We ran SCAN on monoclinic Ge₂Se₅ (C2/m) and found that its calculated minimum direct band gap is 0.845 eV. We ran HSE06@PBE on Zn2InAl3O8 (Cm) and found that its calculated minimum direct band gap is 4.152 eV.